Computed values

We ran r2SCAN on RbLi₂I₂Br in P4̄m2, No. 115 and found that its ε_elec from r2SCAN is 3.00.
We ran r2SCAN on RbK3Hg4Sb4Te10Se2 in Pm and found that its ε_elec from r2SCAN is 7.10.
When PtSiS in R3m, No. 160 is calculated with r2SCAN, the ε_elec from r2SCAN is 13.67.
We ran r2SCAN on TiSnF₆ in P1, No. 1 and found that its ε_elec from r2SCAN is 2.89.
We ran r2SCAN on MgCd₃Ge₂Te₃Se₃ in R3m, No. 160 and found that its ε_elec from r2SCAN is 12.01.
When B2O3 in Pbcn is calculated with r2SCAN, the ε_elec from r2SCAN is 2.89.
We ran r2SCAN on aluminum orthovanadate in C2/m, No. 12 and found that its ε_elec from r2SCAN is 4.71.
When WSi₂N₄ in P6₃/mmc, No. 194 is calculated with r2SCAN, the ε_elec from r2SCAN is 6.45.
We ran r2SCAN on Cs2RbGaOS2 in P21/c and found that its ε_elec from r2SCAN is 3.39.
When HgAu₂O₄ in I4₁/a, No. 88 is calculated with r2SCAN, the ε_elec from r2SCAN is 7.83.
When BaSrScGaO₅ in C2, No. 5 is calculated with r2SCAN, the ε_elec from r2SCAN is 3.80.
We ran r2SCAN on YAlF₆ in R3̄, No. 148 and found that its ε_elec from r2SCAN is 1.95.
When BaAu₂SnTe₄ in P4̄2₁c, No. 114 is calculated with r2SCAN, the ε_elec from r2SCAN is 8.59.
We ran r2SCAN on ScSbO₄ in Cmmm, No. 65 and found that its ε_elec from r2SCAN is 4.14.
We ran r2SCAN on Zr₂TiGeO₈ in I4̄2m, No. 121 and found that its ε_elec from r2SCAN is 5.53.
When LiAl₂AsS₂ in I4̄m2, No. 119 is calculated with r2SCAN, the ε_elec from r2SCAN is 5.08.